compound; symmetry; method; remark; result
NiSeO3·2H2O; P21/c; r2SCAN+U; -; mean atomic spin moment of nickel including its induced spin density 2 μB
tetragonal Co3Cr2Zn; P4/mmm; r2SCAN; -; mean atomic spin moment of chromium including its induced spin density 1.35 μB
tetragonal Al3Fe4Mo; P4/mmm; r2SCAN; With all its spins parallel, the crystal lies 65 meV per spin above this order in r2SCAN, which is far less than in the model. So its spins don't follow the model, and none of these values can be relied on; mean atomic spin moment of iron including its induced spin density 1.92 μB
triclinic BaIrO4; P-1; r2SCAN; -; mean atomic spin moment of iridium including its induced spin density 1 μB
tetragonal MoO3Ra; P4/mmm; r2SCAN; -; mean atomic spin moment of molybdenum including its induced spin density 1.56 μB
Ba2TcO4; I4/mmm; r2SCAN; -; mean atomic spin moment of technetium including its induced spin density 2.66 μB
Sc3MoO7; C2221; r2SCAN+U; -; mean atomic spin moment of molybdenum including its induced spin density 1 μB
CsLuMnSe3; Cmcm; r2SCAN; -; mean atomic spin moment of manganese including its induced spin density 4.89 μB
cubic MoPtTiV; F-43m; r2SCAN; -; mean atomic spin moment of vanadium including its induced spin density 1 μB
triclinic F6KW; P-1; r2SCAN+U; -; mean atomic spin moment of tungsten including its induced spin density 1 μB
tetragonal F7K3Mn2; I4/mmm; r2SCAN+U; -; mean atomic spin moment of manganese including its induced spin density 5 μB
tetragonal Al2CoFe; I4/mmm; r2SCAN; -; "mean atomic spin moment of iron including its induced spin density 1.82 μB; mean atomic spin moment of cobalt including its induced spin density 0.50 μB"
monoclinic FeO9Sr3Ta2; C2/m; r2SCAN+U; -; mean atomic spin moment of iron including its induced spin density 4 μB
tetragonal Al8Cu4Eu; I4/mmm; r2SCAN+U; -; mean atomic spin moment of europium including its induced spin density 7.05 μB
TlGeVI6; P312; r2SCAN+U+rVV10; -; mean atomic spin moment of vanadium including its induced spin density 2 μB
monoclinic Bi2MgMnO6; P21/c; r2SCAN+U; -; mean atomic spin moment of manganese including its induced spin density 3 μB
tetragonal BaFeO4Rb2; I-4; r2SCAN+U; -; mean atomic spin moment of iron including its induced spin density 4 μB
monoclinic Ag2B2NiO6; C2/m; r2SCAN+U; -; mean atomic spin moment of nickel including its induced spin density 4 μB
monoclinic CuO7P2Pd; C2; r2SCAN+U; -; mean atomic spin moment of copper including its induced spin density 1 μB
tetragonal CoFeO4Rh; P4122; r2SCAN; -; "mean atomic spin moment of cobalt including its induced spin density 2.84 μB; mean atomic spin moment of iron including its induced spin density 4.82 μB"
LaCo2Ge2; I4/mmm; r2SCAN; With all its spins parallel, the crystal lies 25 meV per spin above this order in r2SCAN, which is far less than in the model. So its spins don't follow the model, and none of these values can be relied on; mean atomic spin moment of cobalt including its induced spin density 1.06 μB
cubic Al3Cr2; P4132; r2SCAN; With all its spins parallel, the crystal lies 270 meV per spin above this order in r2SCAN, which is far less than in the model. So its spins don't follow the model, and none of these values can be relied on; mean atomic spin moment of chromium including its induced spin density 2.55 μB
orthorhombic osmium oxide pentafluoride; Pnma; r2SCAN+rVV10; -; mean atomic spin moment of osmium including its induced spin density 1 μB
NiGa2SnO6; R3; r2SCAN+U; -; mean atomic spin moment of nickel including its induced spin density 2 μB
Sr2InRuO6; Fm-3m; r2SCAN; -; mean atomic spin moment of ruthenium including its induced spin density 2.92 μB
monoclinic FeNiO12V4; C2; r2SCAN+U; -; "mean atomic spin moment of nickel including its induced spin density 2 μB; mean atomic spin moment of iron including its induced spin density 4 μB"
monoclinic Ag2CuMnO4; P2/m; r2SCAN+U; -; "mean atomic spin moment of copper including its induced spin density 1 μB; mean atomic spin moment of manganese including its induced spin density 3 μB"
monoclinic C12H12Br2MnN4O2; C2/c; r2SCAN+rVV10; -; mean atomic spin moment of manganese including its induced spin density 5 μB
triclinic NbP2Se6; P1; r2SCAN; -; mean atomic spin moment of niobium including its induced spin density 1 μB
monoclinic CaCrCuSe3; P21/m; r2SCAN; -; mean atomic spin moment of chromium including its induced spin density 3 μB
orthorhombic MoO4Sr2; Immm; r2SCAN; -; mean atomic spin moment of molybdenum including its induced spin density 1.67 μB
NiSe3O9; Cc; r2SCAN+U; -; mean atomic spin moment of nickel including its induced spin density 2 μB